Simulation summary

Co5O7Te [P21]
functional: r2SCAN+U+rVV10
density ρ: 5.39 g/cm3
ΔE vs. competing phases: 56 meV atom⁻¹

Pt3SiY2 [P-1]
functional: DFT (r2SCAN)
density ρ: 11.38 g/cm3
ΔE vs. competing phases: 19 meV atom⁻¹
crystal binding energy relative to isolated atoms: 6.27 eV atom⁻¹
N(EF): 0.38 per eV per atom

1T-MnTe2 [P-3m1]
functional: HSE06+D3
density ρ: 6.99 g/cm3
ΔE vs. competing phases: 135 meV atom⁻¹
measured: MnTe2 (Pa-3): density 6.15 g/cm³ (from lattice constant)

Fe2O(AsO4) [Pnma]
functional: r2SCAN+U
density ρ: 4.55 g/cm3
ΔE vs. competing phases: 19 meV atom⁻¹

AlHfO6V [Pc]
functional: DFT (r2SCAN)
density ρ: 6.55 g/cm3
ΔE vs. competing phases: 59 meV atom⁻¹
crystal binding energy relative to isolated atoms: 6.63 eV atom⁻¹

Al2Si2Zn [Cmcm]
functional: DFT (r2SCAN)
density ρ: 3.30 g/cm3
ΔE vs. competing phases: 50 meV atom⁻¹
crystal binding energy relative to isolated atoms: 3.55 eV atom⁻¹
N(EF): 0.21 per eV per atom

FeNiSi [F-43m]
functional: DFT (r2SCAN)
density ρ: 5.90 g/cm3
ΔE vs. competing phases: 217 meV atom⁻¹
crystal binding energy relative to isolated atoms: 4.83 eV atom⁻¹
N(EF): 0.45 per eV per atom

AlSnTe [R-3m]
functional: DFT (r2SCAN)
density ρ: 4.51 g/cm3
ΔE vs. competing phases: 46 meV atom⁻¹
crystal binding energy relative to isolated atoms: 3.29 eV atom⁻¹

Al2N5PZn2 [Cc]
functional: r2SCAN+rVV10
density ρ: 4.60 g/cm3
ΔE vs. competing phases: 13 meV atom⁻¹
crystal binding energy relative to isolated atoms: 4.86 eV atom⁻¹

IrMn [P4/mmm]
functional: DFT-PBEsol
density ρ: 15.98 g/cm3
ΔE vs. competing phases: -95 meV atom⁻¹
N(EF): 0.39 per eV per atom

CuNiV2 [P21/m]
functional: DFT (r2SCAN)
density ρ: 7.67 g/cm3
ΔE vs. competing phases: 39 meV atom⁻¹
crystal binding energy relative to isolated atoms: 4.57 eV atom⁻¹
N(EF): 0.77 per eV per atom

MoNi6O8 [Fm-3m]
functional: r2SCAN+U
density ρ: 6.38 g/cm3
ΔE vs. competing phases: 110 meV atom⁻¹